First-principles data

| crystal | space group | system | theory | vacuum work function [eV] |
|---|---|---|---|---|
| Zr3Co | Cmcm | (010) slab | r2SCAN | 3.8 |